First-principles data

ZrO2:(Y,Ta) in the polar Pca2₁ phase, on 6.25% and 6.25% of cation sites respectively (stress-free, one quasi-random Zr28Y2Ta2O64 cell) was studied in r²SCAN+rVV10, where its mean Bader charge of Y equals 2.25 e, its mean Bader charge of Zr equals 2.69 e, its mean Bader charge of Ta equals 3.04 e and its mean Bader charge of O equals -1.34 e.
antipolar orthorhombic HfO2 (space group Pbca) in which yttrium and silicon substitute for 12.5% and 6.25% of the cations, respectively, and 3.12% of the oxygen sites are left empty to compensate (stress-free, one quasi-random Hf26Y4Si2O62 cell) was studied in r²SCAN+rVV10, where its mean Bader charge of Y equals 2.25 e, its mean Bader charge of Hf equals 2.72 e, its mean Bader charge of Si equals 3.31 e and its mean Bader charge of O equals -1.39 e.
antipolar orthorhombic (Pbca) Hf0.5Zr0.5O2 with Y on 6.25% of the cation sites and compensating vacancies on 1.56% of the O sites (clamped to the polar phase's (111) plane at -1% biaxial strain, in its own lowest orientation, one quasi-random Hf15Zr15Y2O63 cell) was studied in r²SCAN+rVV10, where its mean Bader charge of Y equals 2.23 e, its mean Bader charge of Hf equals 2.73 e, its mean Bader charge of Zr equals 2.68 e and its mean Bader charge of O equals -1.36 e.
Within r²SCAN+rVV10, polar orthorhombic (Pca2_1) ZrO2, Y on 12.5% of cation sites, Si on 6.25% of cation sites, compensating O vacancies on 3.12% of O sites (stress-free, one quasi-random Zr26Y4Si2O62 cell) is found to have a mean Bader charge of Y of 2.26 e, a mean Bader charge of Zr of 2.68 e, a mean Bader charge of Si of 3.29 e and a mean Bader charge of O of -1.38 e.
Within r²SCAN+rVV10, antipolar orthorhombic ZrO2 (space group Pbca) in which yttrium and gallium substitute for 6.25% and 6.25% of the cations, respectively, and 3.12% of the oxygen sites are left empty to compensate (stress-free, one quasi-random Zr28Y2Ga2O62 cell) is found to have a mean Bader charge of Y of 2.25 e, a mean Bader charge of Zr of 2.68 e, a mean Bader charge of Ga of 2.02 e and a mean Bader charge of O of -1.35 e.
Within r²SCAN+rVV10, ZrO2:(Y,Ta) in the polar Pca2₁ phase, on 6.25% and 6.25% of cation sites respectively ((001) film at +2% biaxial strain, one quasi-random Zr28Y2Ta2O64 cell) is found to have a mean Bader charge of Y of 2.26 e, a mean Bader charge of Zr of 2.69 e, a mean Bader charge of Ta of 3.03 e and a mean Bader charge of O of -1.34 e.
O-deficient, Y-doped monoclinic ZrO2 (P21/c), 6.25% of cation sites holding Y and 1.56% of O sites empty for charge neutrality (clamped to the polar phase's (001) plane at +2% biaxial strain, in its own lowest orientation, one quasi-random Zr30Y2O63 cell) was studied in r²SCAN+rVV10, where its mean Bader charge of Y equals 2.24 e, its mean Bader charge of Zr equals 2.68 e and its mean Bader charge of O equals -1.35 e.
tetragonal P42/nmc HfO2 with Y and Ta substituting 6.25% and 6.25% of the cations, respectively (stress-free, one quasi-random Hf28Y2Ta2O64 cell) was studied in r²SCAN+rVV10 (remark: the tetragonal cell is distorted, and is tetragonal only on average), where its mean Bader charge of Y equals 2.26 e, its mean Bader charge of Hf equals 2.74 e, its mean Bader charge of Ta equals 3.02 e and its mean Bader charge of O equals -1.36 e.
the antipolar Pbca phase of ZrO2 with Y and Nb substituted on 3.12% and 3.12% of the cation sites, respectively (stress-free, one quasi-random Zr30YNbO64 cell) was studied in r²SCAN+rVV10, where its mean Bader charge of Y equals 2.25 e, its mean Bader charge of Zr equals 2.69 e, its mean Bader charge of Nb equals 2.88 e and its mean Bader charge of O equals -1.34 e.
Within r²SCAN+rVV10, Y,F-codoped monoclinic HfO2 (P21/c) with Y on 12.5% of cation sites and F on 6.25% of anion sites (stress-free, one quasi-random Hf28Y4O60F4 cell) is found to have a mean Bader charge of Y of 2.25 e, a mean Bader charge of Hf of 2.72 e, a mean Bader charge of O of -1.37 e and a mean Bader charge of F of -0.81 e.
tetragonal Hf0.5Zr0.5O2 (P42/nmc) whose cation sites are 12.5% Y and 6.25% Ti and whose O sites are 3.12% vacant for charge compensation (stress-free, one quasi-random Hf13Zr13Y4Ti2O62 cell) was studied in r²SCAN+rVV10 (remark: the tetragonal cell is distorted, and is tetragonal only on average), where its mean Bader charge of Y equals 2.25 e, its mean Bader charge of Hf equals 2.73 e, its mean Bader charge of Zr equals 2.69 e, its mean Bader charge of Ti equals 2.30 e and its mean Bader charge of O equals -1.36 e.
tetragonal HfO2 (P42/nmc) whose cation sites are 6.25% Y and 6.25% Sc and whose O sites are 3.12% vacant for charge compensation (stress-free, one quasi-random Hf28Y2Sc2O62 cell) was studied in r²SCAN+rVV10 (remark: the tetragonal cell is distorted, and is tetragonal only on average), where its mean Bader charge of Y equals 2.26 e, its mean Bader charge of Hf equals 2.73 e, its mean Bader charge of Sc equals 2.13 e and its mean Bader charge of O equals -1.37 e.
polar orthorhombic (Pca21) HfO2 with Y on 6.25% of the cation sites and Nb on 6.25% of the cation sites ((001) film at 0% biaxial strain, one quasi-random Hf28Y2Nb2O64 cell) was studied in r²SCAN+rVV10, where its mean Bader charge of Y equals 2.25 e, its mean Bader charge of Hf equals 2.73 e, its mean Bader charge of Nb equals 2.88 e and its mean Bader charge of O equals -1.36 e.
Hf0.5Zr0.5O2:Y (Pca2₁, 18.8% cation-site substitution, 4.69% of O sites vacant for charge balance) (stress-free, one quasi-random Hf13Zr13Y6O61 cell) was studied in r²SCAN+rVV10 (remark: the polar phase is strongly distorted; a more distorted form of the stress-free polar phase is lower), where its mean Bader charge of Y equals 2.24 e, its mean Bader charge of Hf equals 2.71 e, its mean Bader charge of Zr equals 2.68 e and its mean Bader charge of O equals -1.37 e.